{"formula": "ZnGa4Al15", "sg": "P4/mmm", "xc": "DFT-r2SCAN", "ε_2 at 0.5 eV excluding the intraband (Drude) term": 199, "ε_2 at 0.75 eV excluding the intraband (Drude) term": 81, "ε_2 at 1 eV excluding the intraband (Drude) term": 32, "ε_2 at 1.25 eV excluding the intraband (Drude) term": 19, "ε_2 at 1.5 eV excluding the intraband (Drude) term": 27, "ε_2 at 2 eV excluding the intraband (Drude) term": 28}
{"formula": "C16H13ClOS", "sg": "Cc", "xc": "r2SCAN+rVV10", "C–H nearest-neighbor distance [angstrom]": 1.08, "C–O nearest-neighbor distance [angstrom]": 1.23, "shortest C–C distance [angstrom]": 1.35, "C–Cl nearest-neighbor distance [angstrom]": 1.74, "C–S nearest-neighbor distance [angstrom]": 1.75}
{"formula": "lithium manganate(V)", "sg": "Pmn2₁", "xc": "r2SCAN+U", "electron band mass [mₑ]": 3.40}
{"formula": "AgZr2F11", "sg": "Ibam", "xc": "DFT-r2SCAN", "m_h* along c [mₑ]": 21, "hole effective mass along b [mₑ]": 32}
{"formula": "ThB2C", "sg": "R-3m", "xc": "DFT-r2SCAN", "C11 [GPa]": 412, "C12 [GPa]": 60.4, "C13 [GPa]": 94.6, "C33 [GPa]": 346, "C44 [GPa]": 94.0, "C14 [GPa]": -0.2}
{"formula": "SrHf(PO4)2", "sg": "P-3", "xc": "DFT-r2SCAN", "C15 [GPa]": -0.9}
{"formula": "Br1 I1 Se2 Zr1", "sg": "P1̄", "xc": "r2SCAN+rVV10 shifted to the HSE06 gap", "static refractive index n(0)": 2.52, "optical dielectric constant": 6.33, "n at 589 nm": 2.87, "birefringence Δn at long wavelengths": 0.177, "birefringence at 589 nm": 0.241, "direct-transition absorption onset at α = 1 × 10⁴ cm⁻¹ [eV]": 2.07}
{"formula": "O1 Pr1 Sb1 Zn1", "sg": "P4/nmm", "xc": "r2SCAN shifted to the HSE06 gap", "index of refraction at 589 nm for light polarized perpendicular to the c-axis": 3.84, "real part of the refractive index for E ∥ c at 589 nm": 3.48}